DFT results

Calculations on an In-for-Sn substitution (site 2 of 2) in AgSn2Sb3 (space group Cc) (sublattice concentration 1/12) with HSE06 yield a density of states N(E) averaged over approximately EF ± 0.4 eV of 0.173 states/eV per atom.
With optB88-vdW, we obtain for AlB2-type TiB2 (space group P6/mmm) a density of states N(E) averaged over approximately EF ± 0.4 eV of 0.147 states/eV per atom.
Calculations on P substituting for N (next to 6 Nb) in TiNb2N3 (space group P-6m2) (1 in 12) with MS-PBEl yield a density of states N(E) averaged over approximately EF ± 0.4 eV of 0.431 states/eV per atom.
Calculations on a neutral vacancy on the La sublattice (next to 5 Cl and 1 In) in La4InCl5 (space group C2/m) (simulation box of 30 atoms) with TM yield a density of states N(E) averaged over approximately EF ± 0.4 eV of 0.519 states/eV per atom.
Calculations on a Hf-for-Ti substitution (site 1 of 2) in TiAl3 (space group I4/mmm) (doped with 25% hafnium) with LDA yield a density of states N(E) averaged over approximately EF ± 0.4 eV of 0.375 states/eV per atom.
Calculations on a neutral Cu vacancy (site 1 of 3) in Mg4RhCu3 (space group P4/mmm) (32-atom cell) with r2SCAN+SOC yield a density of states N(E) averaged over approximately EF ± 0.4 eV of 0.379 states/eV per atom.
Calculations on Ni6CuAgSnPb11 (space group Pm) with rev-vdW-DF2 yield a density of states N(E) averaged over approximately EF ± 0.4 eV of 0.517 states/eV per atom.
With r2SCAN+SOC, we obtain for neutral antisite Mg on the Zn sublattice in Ba3Mg4Zn4 (space group I-42m) (simulation box of 33 atoms) a density of states N(E) averaged over approximately EF ± 0.4 eV of 0.752 states/eV per atom.
With PBEsol, we obtain for Y8CN3 (space group R-3m) a density of states N(E) averaged over approximately EF ± 0.4 eV of 0.806 states/eV per atom.
With AM05, we obtain for a Cu-for-Ru substitution in Ru2NiB2 (space group P4/mbm) (sublattice concentration 1/16) a density of states N(E) averaged over approximately EF ± 0.4 eV of 0.637 states/eV per atom.
Calculations on Mg3Y3PtPd2 (space group P31m) with r²SCAN yield a density of states N(E) averaged over approximately EF ± 0.4 eV of 0.690 states/eV per atom.
Calculations on Mn substituting for Co in TiTaRuCo (space group Pmmm) (1 in 8) with PBEsol yield a density of states N(E) averaged over approximately EF ± 0.4 eV of 0.799 states/eV per atom, a degree of spin polarisation around EF of 13.78 %, a net spin magnetic moment per cell of 10.39 μ_B and a highest spin moment of any atom of 1.274 μ_B.
With mBEEF, we obtain for a Na-for-Ta substitution in rock salt TaC (space group Fm-3m) (sublattice concentration 1/27) a density of states N(E) averaged over approximately EF ± 0.4 eV of 0.263 states/eV per atom.
Calculations on Ta3In2Se6 (space group C2) with r²SCAN yield a density of states N(E) averaged over approximately EF ± 0.4 eV of 0.298 states/eV per atom.
Calculations on Ru2RhAl3 (space group P-3m1) with HSE06 yield a density of states N(E) averaged over approximately EF ± 0.4 eV of 0.298 states/eV per atom.
With HSE06, we obtain for NiSb2 (space group Pa-3) a density of states N(E) averaged over approximately EF ± 0.4 eV of 0.259 states/eV per atom.
Calculations on LaVO3 (space group Pnma) with r²SCAN (remark: not the ground state) yield a density of states N(E) averaged over approximately EF ± 0.4 eV of 0.353 states/eV per atom, a degree of spin polarisation around EF of 99.94 % and a highest spin moment of any atom of 1.790 μ_B. Measurements on it find an ordered moment of 1.2 μB (for V).
Calculations on a Cu-for-Ag substitution in MgY2Ag (space group Fm-3m) (sublattice concentration 1/8) with rVV10 yield a density of states N(E) averaged over approximately EF ± 0.4 eV of 1.084 states/eV per atom.
With r²SCAN, we obtain for an Ag-for-W substitution in WAlO4 (space group Cmmm) (sublattice concentration 1/4) (remark: doubtful: a missing or small moment may come from starting with too little spin, or none) a density of states N(E) averaged over approximately EF ± 0.4 eV of 0.066 states/eV per atom.
Calculations on LaPd2Zn2 (space group Fmmm) with BEEF-vdW yield a density of states N(E) averaged over approximately EF ± 0.4 eV of 0.521 states/eV per atom.
With PBEsol, we obtain for a Cd-for-Al substitution in Sc3CoAl3Sn2 (space group P31m) (sublattice concentration 1/9) a density of states N(E) averaged over approximately EF ± 0.4 eV of 0.404 states/eV per atom.
With LDA, we obtain for Y2Cu8Al3Ga (space group P-4m2) a density of states N(E) averaged over approximately EF ± 0.4 eV of 0.356 states/eV per atom.
Calculations on a neutral W-on-Te antisite (site 2 of 2) in NbW3Se6Te2 (space group P3m1) (36-atom cell) with rVV10 yield a density of states N(E) averaged over approximately EF ± 0.4 eV of 0.335 states/eV per atom.
Calculations on In substituting for Ir in Mo3Ir (space group Pm-3n) (1 in 8) with SCAN+rVV10 yield a density of states N(E) averaged over approximately EF ± 0.4 eV of 0.946 states/eV per atom.